Simulation summary

We ran DFT (PBEsol) on FeCoPt2 (space group P4/mmm) and found that its mass per unit volume is 15.92 g/cm^3, its average distance from each atom to its closest neighbor is 2.642 Å, its lattice constant a is 3.774 Å, its lattice parameter c is 3.699 Å and its average Fe-site bond length (12 nearest neighbors) is 2.651 Å. We ran v2-sregTM on Hf2VS2Se4 (space group P-3m1) (+0.8% [0001] uniaxial strain) and found that its density of electronic states g(E) within roughly 0.2 eV on either side of the Fermi level is 0.235 states/eV per atom, its spin polarisation in the vicinity of the Fermi level is 80.29 % and its highest spin moment of any atom is 1.268 Bohr magnetons. We ran AM05 on NiPtPdCu (space group F-43m) (remark: doubtful: it includes the strain energy of another functional's geometry) and found that its ΔHf is -0.03 eV atom⁻¹. When Mg4CdZnS6 (space group P2/m) (at a pressure of 8 GPa) is calculated with hybrid DFT (HSE06), the atomic volume is 16.4 Å3/atom. We ran r2SCAN+D3(BJ)-ATM on C3H9ClSi (space group P21/m) (at 2 GPa) and found that its theoretical energy band gap is 6.74 eV. When N-Nb2O5 (-1.2% isotropic strain within the (001) plane) is calculated with r2SCAN+D3(BJ)-ATM, the theoretical energy band gap is 2.24 eV. Experiment gives Nb2O5 (phase not stated) a band gap of 3.4 eV (n-type). When La4Y3AlO12 (space group P-1) (-2.4% isotropic strain within the (100) plane) is calculated with GW (G0W0 from HSE06), the theoretical energy band gap is 6.83 eV. When CaAg2O4 (space group I41/a) is calculated with optPBE-vdW, the atomic volume is 13.2 Å3/atom. We ran PET-OMat-S (machine-learned potential) on Pt5Ni4Co (space group P4/mmm) ([110]–[001] shear strain: +1.8%) and found that its strain energy is 1.501 meV atom⁻¹ and its shear stress is 1.997 GPa. We ran r2SCAN+SOC on FeCo2Pb (space group Fm-3m) (on the lattice of FeCo2Ga) and found that its magnetic moment per atom is 1.45 μB/atom. We ran DFT (PBEsol) on MgNbCu2 (space group Fm-3m) and found that its ΔHf is 0.09 eV atom⁻¹. We ran r2SCAN+rVV10 on HgSnSeTe (space group P63mc) (at 4.5 GPa) and found that its volume change is -12.99 %. We ran rVV10 on C10H12Sb2O4 (space group P-1) and found that its ΔHf is -0.23 eV atom⁻¹. When MoIrCo5Al (space group Amm2) (-1.5% isotropic strain within the (100) plane) is calculated with DFT-LDA (remark: doubtful: the average over energy may be far from the value at the Fermi level itself, and can even change the other way), the density of electronic states g(E) within roughly 0.2 eV on either side of the Fermi level is 1.214 states/eV per atom. When Xe (space group P63/mmc) (at a pressure of 8 GPa) is calculated with r2SCAN+D3(BJ), the theoretical minimum direct band gap is 7.419 eV. In the lab, Xe (fcc, Fm-3m) at ambient pressure shows a band gap of 9.3 eV. When LiGe2P3 (space group Cm) is calculated with DFT (r2SCAN), the mass per unit volume is 3.366 g/cm^3, the average distance from each atom to its closest neighbor is 2.308 Å, the lattice constant a is 6.636 Å, the unit-cell parameter b is 11.57 Å, the lattice parameter c is 6.678 Å and the β angle of the conventional unit cell is 109.4 deg. When Pb3O4 (space group P42/mbc) (-3.6% [110] uniaxial strain) is calculated with DFT (r2SCAN), the lattice constant a is 8.774 Å, the lattice parameter c is 6.706 Å, the mass per unit volume is 8.829 g/cm^3, the average distance from each atom to its closest neighbor is 2.191 Å, the minimum first-shell coordination distance d_min of Pb is 2.124 Å and the longest Pb–neighbour distance in the first coordination sphere is 2.340 Å. As measured, unstrained Pb3O4 (minium, P42/mbc) has a density of 9.07 g/cm³ (298 K). As measured, unstrained Pb3O4 (tetragonal, P42/mbc) has a = 8.815, c = 6.563 Å. When Pb2FeTaO6 (space group P4/mmm) is calculated with DFT (r2SCAN) (remark: not the ground state), the ΔHf is -2.04 eV atom⁻¹. We ran DFT (PBEsol) on Mn4CoAl5 (space group P4/mmm) (-0.5% isotropic strain within the (001) plane) and found that its atomic volume is 12.4 Å3/atom. When MoRu4Ge3 (space group I4/mmm) is calculated with DFT-LDA (remark: doubtful), the spin polarisation in the vicinity of the Fermi level is 23.49 %. When PtNiAl2 (space group P4/mmm) is calculated with DFT (PBEsol), the bulk modulus B is 186 GPa. We ran hybrid DFT (HSE06) on Na4SrAs2 (space group R-3m) and found that its theoretical minimum direct band gap is 1.113 eV. We ran DFT (r2SCAN) on VBAsO (space group P4/nmm) and found that its lattice constant a is 3.566 Å, its lattice parameter c is 8.707 Å, its mass per unit volume is 4.580 g/cm^3 and its average distance from each atom to its closest neighbor is 2.088 Å. When ordered InTe0.5Se0.5 (space group P-6m2) (P-6m2 ordering, 33% unlike pairs) is calculated with HSE06+D3, the theoretical energy band gap is 0.72 eV.